Calculated properties

RuLuB₂ in Pnma, r2SCAN-relaxed structure, b < a < c; HSE06; product ρλ of resistivity and mean free path (constant mean free path, along a) 27.1 ×10⁻¹⁶ Ω m²; product ρλ of resistivity and mean free path (constant mean free path, along b) 24.5 ×10⁻¹⁶ Ω m²; product ρλ of resistivity and mean free path (constant mean free path, along c) 25.1 ×10⁻¹⁶ Ω m²; product ρλ of resistivity and mean free path (constant mean free path, from the conductivity's mean over directions) 25.5 ×10⁻¹⁶ Ω m²
CaPdIn2 in Cmcm, r2SCAN structure, axes a < c < b; LAK; product ρλ of resistivity and mean free path (constant mean free path, along a) 15.8 ×10⁻¹⁶ Ω m²; product ρλ of resistivity and mean free path (constant mean free path, along b) 20.6 ×10⁻¹⁶ Ω m²; product ρλ of resistivity and mean free path (constant mean free path, along c) 12.6 ×10⁻¹⁶ Ω m²; product ρλ of resistivity and mean free path (constant mean free path, from the conductivity's mean over directions) 15.7 ×10⁻¹⁶ Ω m²
Y4Rh9Si5 in R-3m, r2SCAN structure; r²SCAN + spin-orbit coupling; product ρλ of resistivity and mean free path (constant mean free path, along a) 31.6 ×10⁻¹⁶ Ω m²; product ρλ of resistivity and mean free path (constant mean free path, along c) 12.0 ×10⁻¹⁶ Ω m²; product ρλ of resistivity and mean free path (constant mean free path, from the conductivity's mean over directions) 20.4 ×10⁻¹⁶ Ω m²
NaMo6Se8 in R-3, r2SCAN structure; LAK; product ρλ of resistivity and mean free path (constant mean free path, along a) 43.1 ×10⁻¹⁶ Ω m²; product ρλ of resistivity and mean free path (constant mean free path, along c) 68.1 ×10⁻¹⁶ Ω m²; product ρλ of resistivity and mean free path (constant mean free path, from the conductivity's mean over directions) 49.1 ×10⁻¹⁶ Ω m²
PbAu₂P₂ in Cmcm, r2SCAN cell and atomic positions, with b > c > a; r²SCAN + spin-orbit coupling; product ρλ of resistivity and mean free path (constant mean free path, along a) 14.9 ×10⁻¹⁶ Ω m²; product ρλ of resistivity and mean free path (constant mean free path, along b) 22.2 ×10⁻¹⁶ Ω m²; product ρλ of resistivity and mean free path (constant mean free path, along c) 20.5 ×10⁻¹⁶ Ω m²; product ρλ of resistivity and mean free path (constant mean free path, from the conductivity's mean over directions) 18.7 ×10⁻¹⁶ Ω m²
La3Al11 in Immm, r2SCAN structure, axes a < b < c; r²SCAN; product ρλ of resistivity and mean free path (constant mean free path, along a) 27.2 ×10⁻¹⁶ Ω m²; product ρλ of resistivity and mean free path (constant mean free path, along b) 24.7 ×10⁻¹⁶ Ω m²; product ρλ of resistivity and mean free path (constant mean free path, along c) 24.9 ×10⁻¹⁶ Ω m²; product ρλ of resistivity and mean free path (constant mean free path, from the conductivity's mean over directions) 25.5 ×10⁻¹⁶ Ω m²
half-Heusler BiNiMg; r²SCAN + spin-orbit coupling (remark: not checked against measurements); product ρλ of resistivity and mean free path (constant mean free path) 12.7 ×10⁻¹⁶ Ω m²
SnPd₂Li in Fm3̄m, r2SCAN-relaxed structure; HSE06 (remark: the lattice has imaginary phonons at 295 K in one or more functionals); product ρλ of resistivity and mean free path (constant mean free path) 8.30 ×10⁻¹⁶ Ω m²
AlZr₃N in Cmcm, r2SCAN cell and atomic positions, with b > c > a; HSE06; product ρλ of resistivity and mean free path (constant mean free path, along a) 8.40 ×10⁻¹⁶ Ω m²; product ρλ of resistivity and mean free path (constant mean free path, along b) 61.3 ×10⁻¹⁶ Ω m²; product ρλ of resistivity and mean free path (constant mean free path, along c) 20.0 ×10⁻¹⁶ Ω m²; product ρλ of resistivity and mean free path (constant mean free path, from the conductivity's mean over directions) 16.2 ×10⁻¹⁶ Ω m²
PdTiGe in P6̄2m, r2SCAN-relaxed structure; r²SCAN + spin-orbit coupling; product ρλ of resistivity and mean free path (constant mean free path, along a) 67.0 ×10⁻¹⁶ Ω m²; product ρλ of resistivity and mean free path (constant mean free path, along c) 40.3 ×10⁻¹⁶ Ω m²; product ρλ of resistivity and mean free path (constant mean free path, from the conductivity's mean over directions) 54.9 ×10⁻¹⁶ Ω m²
Cr3Si-type triniobium aluminide, r2SCAN-relaxed structure; HSE06 (remark: the lattice has imaginary phonons at 295 K in one or more functionals); product ρλ of resistivity and mean free path (constant mean free path) 7.52 ×10⁻¹⁶ Ω m²
V₃B₄ in Immm, r²SCAN geometry, a < b < c setting; HSE06; product ρλ of resistivity and mean free path (constant mean free path, along a) 8.49 ×10⁻¹⁶ Ω m²; product ρλ of resistivity and mean free path (constant mean free path, along b) 10.5 ×10⁻¹⁶ Ω m²; product ρλ of resistivity and mean free path (constant mean free path, along c) 10.8 ×10⁻¹⁶ Ω m²; product ρλ of resistivity and mean free path (constant mean free path, from the conductivity's mean over directions) 9.83 ×10⁻¹⁶ Ω m²